DFT results

cleavage of the Ge–Si bond by HF in water for the Ge(SiH₃)F₂-SiH₃ cluster model of SiGe, reactants plus 3 explicit H2O, etchant conc. 1 M, direct non-adduct route by PBE0-D3(BJ)/SMD//B3LYP-D4 (remark: this method missed its lab check; the change with temperature is unreliable; ωB97M-V's barriers for Ge and SiGe are far above those from measured etch rates) → log10 of the pseudo-first-order Eyring rate constant per bond in s⁻¹ at 80 °C and 1 mol/L etchant -12.8
diamond cubic Si, vanadium at a substitutional site, charge -1, spin 1, about Td symmetry, nucleus: Si with 4 Si at 2.34 to 2.36 Å, 3.88 Å from the atom with the most spin, mean of 12 alike by PBEsol on HSE06 geometries → N↑ − N↓ in the atom's Voronoi cell 0.006 electrons
gaseous CBr3I, name: tribromoiodomethane by PBE0-D3(BJ)//ωB97X-D3(BJ) → ionization energy without geometry relaxation 9.35 eV
reaction of WCl₅ with SiH₂Cl₂ to form W(SiHCl₂)Cl₄ and HCl in the gas phase by PW6B95-D3(BJ)//ωB97X-D3(BJ) (remark: not checked against measurements; strong spin-orbit coupling is left out) → 298 K reaction enthalpy 60.0 kJ/mol